We ran transition-state theory on rev-vdW-DF2//r2SCAN+rVV10 on the reaction [C6H5N]H* + MoCl5 → [C6H5N]MoCl4* + HCl at a full inhibitor layer of aniline (bound by aniline → C6H6N* + H*; 1.4 per nm²), less one molecule per cell, on SiO2 (amorphous, dried, strained exposed Si, 1.4 free OH/nm²) (1.45 nm² cell, gas at 10 Pa) (remark: not checked against measurements; one patch of a glass that a learned potential made; the slab has a lower form; with estimated vibrations) and found that its log10 of the rate constant of the reaction from the adsorbed state in s⁻¹ (400 °C) is 0.1.